Simulation summary

Within r2SCAN meta-GGA, a Ga atom (bonded to 5 O; 3.33 Å from the defect) at interstitial H (charge +1; as a hydroxyl; nearest metals Ga at 2.4 Å, Ga at 2.5 Å, In at 3.0 Å, Ga at 3.2 Å and Ga at 3.3 Å) in amorphous In-Ga oxide (In:Ga = 1:2) (remark: not checked against measurements; a learned potential made the glass; includes a lasting rearrangement of the glass; without the cell's charged background, about 0.2 eV higher per unit of positive charge; with the core hole its sign may differ) is found to have an initial-state Ga 1s binding energy relative to the average for gallium in the defect-free film of 0.18 eV and an initial-state Ga 1s core-level binding energy shift relative to the same atom in the defect-free structure of -0.01 eV.